DFT results

compound  symmetry  system  method  remark  result  lab value
InGaNSb(112̄0) surface  P3m1, No. 156  film 3.9 angstroms in thickness  DFT (PBE)  doubtful: it includes the strain energy of another functional's geometry  surface energy per unit area 0.22 J m-2  -
NbSSe  R3m  -  PBE+D3(BJ)  -  heat of formation -1.03 eV atom⁻¹  -
YNbO₄  P2/c, No. 13  -  DFT (PBE)  -  hole conductivity effective mass (directional harmonic mean) 1.775 m_0  -
In₂Te₅  Cmc2₁, No. 36  -  PET-MAD-S 1.6+D3(BJ) (machine-learned potential)  -  compression modulus 19 GPa  -
TlGaSeTe  P6₃mc, No. 186  sheet, N = 2 layers  PBE+D3(BJ)  -  mean nearest-neighbour distance 2.656 Å; z_max − z_min of the atomic positions 13.68 Å; mean layer spacing 8.371 Å  -
RbLi₄La(112̄0) surface  P6/mmm, No. 191  film 7.8 angstroms in thickness  DFT (PBE)  doubtful  density of states N(E) averaged over approximately EF ± 0.2 eV 0.791 states/eV per atom  -
SnGeSe2  Pmc21  sheet, 3 layers  DFT (PBE)  doubtful  ionization potential (IP) 4.83 eV  -
Hf₂SnS₆  C2/m, No. 12  sheet, N = 2 layers  rev-vdW-DF2  -  hole conductivity effective mass (directional harmonic mean) 0.408 m_0  -
Na₃Bi  -  (110) film, approx. thickness 13 Å, Au instead of the outermost Na  DFT (PBEsol)  -  mean nearest-neighbour distance 3.020 Å; z_max − z_min of the atomic positions 11.15 Å; distance from a substituted site to the nearest host atom in the film 2.805 Å  -
GaAl₃AsSb₃(112̄0) surface  R3m, No. 160  film 6.5 angstroms in thickness  PET-OMat-S (machine-learned potential)  -  surface energy per unit area 0.54 J m-2  -
MgZnCdO3  Cm  -  DFT (PBEsol)  -  calculated bandgap 0.77 eV  -
PbSiGe₂  P3m1, No. 156  -  DFT (PBE)  -  mean atomic volume 27.3 Å^3/atom  -
K₄ZnP₂  R3̄m, No. 166  +3% biaxial strain in the (0001) plane, indexed on the ordered cell  AM05  -  calculated largest Eg near the Fermi energy 1.015 eV; calculated energy gap between occupied and unoccupied states 1.015 eV  -
Ti₂Nb₂C₃N  I4/mmm, No. 139  -  DFT (PBEsol)  -  density of states N(E) averaged over approximately EF ± 0.4 eV 0.325 states/eV per atom; enthalpy of mixing ΔH_mix from the P4/mmm end members TiNbN₂ and TiNbC₂ -36.90 meV/atom  -
YSc₂InN₄  I4/mmm, No. 139  -  DFT (r2SCAN)  -  electron band mass 0.36 m_0  -
MgCd₄Se₅  Cm, No. 8  -  DFT (PBE)  -  hole conductivity effective mass (directional harmonic mean) 0.228 m_0  -
W₂MoSi₆  Fmmm, No. 69  neutral Si monovacancy (V(Si)) (next to 1 Mo, 5 Si and 4 W), periodic cell with 27 atoms  DFT (PBEsol)  -  average outward relaxation of the first-neighbor shell around the defect -0.011 Å; largest displacement magnitude among host-lattice atoms 0.124 Å  -
Sr₂TiNbO₆  P4/mmm, No. 123  neutral C in an interstitial position (Cᵢ), 30-atom supercell, elemental reference states  DFT (PBEsol)  -  formation enthalpy 4.34 eV  -
GaAs(110) surface  -  film 12.2 angstroms in thickness  HSE06@PBE  -  calculated minimum vertical band gap 1.457 eV  bulk GaAs (F-43m): band gap = 1.42 eV (300 K, bulk)
GaNbC₂  P6₃mc, No. 186  neutral Ga-on-Nb antisite defect (Ga(Nb)), periodic cell with 32 atoms  DFT (PBEsol)  -  calculated energy gap between occupied and unoccupied states 0.000 eV  -
HfTi2N3  P-3m1  Se substituting for N (next to 3 Hf and 3 Ti), 8.33% Se  DFT (PBEsol)  -  density of states N(E) averaged over approximately EF ± 0.4 eV 0.409 states/eV per atom  -
NbMoN₂  Imm2, No. 44  -  DFT (PBEsol)  -  density of states N(E) averaged over approximately EF ± 0.4 eV 0.399 states/eV per atom  -
3R-NbSe₂  -  sheet, N = 2 layers  DFT (PBEsol)  -  density of states N(E) averaged over approximately EF ± 0.2 eV 0.842 states/eV per atom  -
Mo₃CrN₄(112̄0) surface  P6̄m2, No. 187  film 7.0 angstroms in thickness  DFT (PBEsol)  doubtful  surface energy per unit area 2.63 J m-2  -
InGaSSe  R3m  neutral In vacancy, 28-atom cell  PBE+D3(BJ)  -  average outward relaxation of the first-neighbor shell around the defect 0.138 Å; largest displacement magnitude among host-lattice atoms 1.418 Å  -
MgZnSSe(112̄0) surface  P3m1, No. 156  film 10.1 angstroms in thickness  DFT (r2SCAN)  -  conduction band minimum below the vacuum level 3.20 eV  -
TaNbC₂  P4/mmm, No. 123  neutral Nb monovacancy (V(Nb)), periodic cell with 32 atoms  DFT (r2SCAN)  -  average outward relaxation of the first-neighbor shell around the defect 0.013 Å; largest displacement magnitude among host-lattice atoms 0.072 Å  -
ZrTiSe₂Te₂  Pm, No. 6  sheet, 1 ML  PBE+D3(BJ)  -  vacuum work function 4.94 eV  -
vacancy-ordered double perovskite Cs2TeCl6  Fm-3m  In substituting for Te, 1 in 4  r²SCAN+D4  -  energy of substitution -1.56 eV  -
MgGa₂GeN₄  I4̄, No. 82  neutral Ge monovacancy (V(Ge)), periodic cell with 40 atoms  HSE06@PBE  -  calculated energy gap between occupied and unoccupied states 1.445 eV; net magnetic moment of the simulation cell (spin only) 4 μB; maximum site-projected spin moment 0.284 μB  -
CdCoBr4  -  sheet  hybrid DFT (HSE06)  -  magnetic moment per atom 0.50 Bohr magnetons per atom  -
InGa₂P₃(110) surface  Cmc2₁, No. 36  film 3.9 angstroms in thickness  DFT (LDA)  doubtful: it includes the strain energy of another functional's geometry  surface energy per unit area 0.67 J m-2  -